DFT results

According to GGA-PBEsol, substitutional C on the N site (site 2 of 2) in TaNbN in P31m (site fraction 1/9) has a substitution energy E_sub of 1.40 eV.